SrCoO₃ (Pna2₁, no. 33); r²SCAN+U; quadrupole coupling size (Co) 151 MHz; highest NQR line (Co) 31.9 MHz
TiTaMn₂ (P4/mmm, no. 123); r²SCAN; quadrupole coupling size (Ta) 215 MHz; highest NQR line (Ta) 46.0 MHz; field gradient Vzz (Mn) -0.52 ×10²¹ V/m²; field gradient's asymmetry (Mn) 0.44; quadrupole coupling size (Mn) 4.12 MHz; highest NQR line (Mn) 1.19 MHz
C10H14CoN8O2 (C2/m); r²SCAN+rVV10; quadrupole coupling size (O) 7.38 MHz; highest NQR line (O) 2.08 MHz
ZrZnGe (I4/mmm, no. 139); r²SCAN; quadrupole coupling size (Zn) 7.83 MHz; highest NQR line (Zn) 2.34 MHz; field gradient Vzz (Ge) 4.20 ×10²¹ V/m²; field gradient's asymmetry (Ge) 0.00; quadrupole coupling size (Ge) 19.9 MHz; highest NQR line (Ge) 3.32 MHz
BaZnOTe (P6₃mc, no. 186); r²SCAN+rVV10; quadrupole coupling size (Zn) 22.2 MHz; highest NQR line (Zn) 6.67 MHz; field gradient Vzz (O) 6.55 ×10²¹ V/m²; field gradient's asymmetry (O) 0.00; quadrupole coupling size (O) 4.06 MHz; highest NQR line (O) 1.22 MHz
Sr4AlSb4 (P42/nmc); r²SCAN+rVV10; quadrupole coupling size (Al) 0.959 MHz; highest NQR line (Al) 0.288 MHz; field gradient Vzz (Sb) 13.9 ×10²¹ V/m²; field gradient's asymmetry (Sb) 0.34; quadrupole coupling size (Sb) 183 MHz; highest NQR line (Sb) 53.7 MHz
TlAgMoO₅ (C2/c, no. 15); r²SCAN; quadrupole coupling size (Mo) 1.21 MHz; highest NQR line (Mo) 0.354 MHz
Li₃SnSiO₄(BO₃) (P2₁/m, no. 11); r²SCAN; quadrupole coupling size (B) 2.61 MHz; highest NQR line (B) 1.33 MHz
CoMn2RuN4 (P1); r²SCAN; quadrupole coupling size (Ru) 54.7 MHz; highest NQR line (Ru) 14.8 MHz
CaNi₄As₃ (P4/mmm, no. 123); r²SCAN; quadrupole coupling size (Ni) 8.55 MHz; highest NQR line (Ni) 4.38 MHz
LaMg₂Ag₂In₂ (R3̄m, no. 166); r²SCAN; quadrupole coupling size (In) 5.00 MHz; highest NQR line (In) 0.834 MHz
Y2ScCuAl3Ge2 (Amm2); r²SCAN; quadrupole coupling size (Ge) 42.4 MHz; highest NQR line (Ge) 7.03 MHz